Calculated properties

At the r²SCAN level, InSiTe₃ (P-31m) (+4.5% shear strain between [11-20] and [1-100]) shows a median energy of the optical transitions of 3.595 eV.
According to r²SCAN, AgGaO2 (Pna21) (-0.5% biaxial strain in the (100) plane) has a median energy of the optical transitions of 6.727 eV, an energy relative to the unstrained cell of 0.192 meV/atom and a mean in-plane stress, positive in tension of -0.391 GPa.
According to Hartree-Fock, copper cadmium germanium sulfide (Pmn2₁) (at 12 GPa) has a median energy of the optical transitions of 14.56 eV.
According to LAK, Al₅In₂P₆As (R3m) has a median energy of the optical transitions of 5.261 eV.